Computed values

According to PBE0@PBE, Mo$_2$SSe$_2$Te (No. 156) (-0.8% biaxial strain in the (0001) plane) has a theoretical energy gap of 1.6 eV.

Experimentally, unstrained LiNbO3 (R3c) has a band gap of 4.0 eV (approximate value). According to DFT-PBEsol, ilmenite-type LiNbO3 (R-3) (-1.2% biaxial strain in the (10-10) plane) has a theoretical energy gap of 3.9 eV.

Experiment gives SiO2 (phase not stated) at ambient pressure a band gap of 9.0 eV (300 K). At the BLYP level, silica (No. 182) (at 4 GPa) shows a theoretical energy gap of 5.6 eV.

According to GW (G0W0 from PBE), HfPtSi (No. 216) (+2% biaxial strain in the (110) plane) has a theoretical energy gap of 1.3 eV.